Calculated properties

With DFT-HSE06, we obtain for Zr3Mn8Ga (P3m1) an electronic density of states near the Fermi level (within about 0.4 eV) of 0.557 states/eV per atom and a spin polarization ratio near the Fermi energy of -43.94 %. Calculations on the (11-20) surface of Zr4SiC2P (P-6m2) (6.7 Å film) with HSE12 yield a theoretical energy band gap of 0.00 eV. Calculations on vanadium substituting for Cr in RbGaCr2O8 (C2/m) (sublattice concentration 1/6) with DFT-PBEsol yield a net magnetic moment of the simulation cell (spin only) of 1 μ_B and a largest local magnetic moment (spin contribution) of 0.215 μ_B. Calculations on a sheet of LaI3 (Cmcm) (1 layer) with rVV10 yield an energy of cleavage of 0.30 J/m². Calculations on Au substituting for Ag (next to 4 Ag, 5 Co and 3 Cu) in Co2Ag2Cu3 (Cm) (1 in 10) with DFT-HSE06 (remark: doubtful: the cells may be in different spin or electronic states, so their differences needn't come from the stated change) yield a spin polarization ratio near the Fermi energy of -21.16 %, a net magnetic moment of the simulation cell (spin only) of 19.61 μ_B and a largest local magnetic moment (spin contribution) of 2.243 μ_B. With TM, we obtain for the (1 0 0) surface of CaRu2C2 (I4/mmm) (3.8 Å thick) an electronic density of states near the Fermi level (within about 0.2 eV) of 0.491 states/eV per atom. With DFT-r2SCAN, we obtain for the (100) surface of IrSiTe (P21/c) (5.8 Å film) an E_vac − E_CBM of 5.15 eV. With DFT-HSE06, we obtain for a neutral Na vacancy in Rb2NaAlH6 (Fm-3m) (40-atom cell) a theoretical widest band gap in the vicinity of the Fermi level of 3.386 eV and a theoretical occupied-unoccupied gap of 0.000 eV. Calculations on ZrTiNb2Mn8 (P3m1) with MS1 (remark: doubtful: it includes the strain energy of another functional's geometry) yield a ΔHf of -0.01 eV/atom. Calculations on a neutral W vacancy in W2Al5 (P4/mbm) (42-atom cell) with DFT-r2SCAN yield a mean outward relaxation of the nearest neighbours around the defect of -0.011 angstrom and a largest atomic shift in the host crystal of 0.062 angstrom. Calculations on a freestanding sheet of Pt3TeS4Se (R3) (1L nanosheet) with rVV10 yield an energy of cleavage of 0.53 J/m². Calculations on the (0 1 0) surface of Ga2AlAsTe3 (Cm) (10.2 Å thick) with MS0 yield a valence band maximum below the vacuum level of 4.99 eV. With DFT-r2SCAN, we obtain for Ca substituting for Ti (Ca_Ti) (site 2 of 2) in γ-Ti3O5 (C2/c) (sublattice concentration 1/12) an electronic density of states near the Fermi level (within about 0.4 eV) of 0.619 states/eV per atom. With vdW-DF2, we obtain for Sn substituting for V in TaVGe (P-62m) (1 in 9) (remark: doubtful: it includes the strain energy of another functional's geometry) a ΔE_sub of 2.98 eV. With r²SCAN+rVV10, we obtain for CaCuO2 (P4/mmm) an electronic density of states near the Fermi level (within about 0.4 eV) of 0.176 states/eV per atom. Calculations on Sc3Se (Cmcm) with LAK yield an electronic density of states near the Fermi level (within about 0.4 eV) of 0.849 states/eV per atom.